monoclinic Rh$_4$IrPtCu$_6$ in Cm, monoclinic by r²SCAN => formation energy 0.06 eV/atom
BiInO2S in P4mm by SevenNet-l3i5 (machine-learned potential) => formation energy -1.12 eV/atom
cubic LaSn$_3$P$_4$ in Pm$\bar{3}$m, cubic by GGA-PBEsol => formation energy -0.33 eV/atom
CdZnAl4O8 in R3m by r2SCAN+rVV10 => formation energy -2.73 eV/atom
ZrNb2C2 in R-3m by r2SCAN+D3(BJ)+SOC => formation energy -0.81 eV/atom
WZr3Si3Ge in Pm by DFT-LDA (remark: doubtful: it includes the strain energy of another functional's geometry) => formation energy -0.67 eV/atom
tetragonal VIr$_2$Rh in P4/mmm, tetragonal by BEEF-vdW => formation energy -0.44 eV/atom
orthorhombic ordered In$_{0.75}$Al$_{0.25}$As$_{0.5}$Sb$_{0.5}$ in Cmm2, orthorhombic by HSE => formation energy -0.30 eV/atom
tetragonal ScHfAu$_4$ in P4/mmm, tetragonal by PET-MAD-S 1.6 (machine-learned potential) => formation energy -0.72 eV/atom
hexagonal CoWP$_2$ in P6$_3$/mmc, hexagonal by SOGGA => formation energy -0.66 eV/atom
hexagonal HfTe in P6$_3$mc, hexagonal by HSE (remark: doubtful: it includes the strain energy of another functional's geometry) => formation energy -0.28 eV/atom
Ca5Sb2OTe in P4/mmm by r2SCAN+rVV10 => formation energy -1.87 eV/atom
monoclinic AlGaS$_2$Te in Cc, monoclinic by WC => formation energy -0.72 eV/atom
tetragonal Ba$_{10}$CaLa in I4/mmm, tetragonal by HSE (remark: doubtful: it relaxed to a cell whose proportions differ from the given one's by over 8%) => formation energy 0.05 eV/atom
tetragonal Sr$_2$ScAgO$_4$ in P4/mmm, tetragonal by HSE => formation energy -2.56 eV/atom
rhombohedral BaPdO$_3$ in R$\bar{3}$, rhombohedral by TPSS (remark: doubtful: it includes the strain energy of another functional's geometry) => formation energy -1.31 eV/atom